the Sr-Ni-Pt compound Sr2NiPt (space group #160) was studied in r2SCAN+rVV10, where its bulk modulus equals 32 GPa.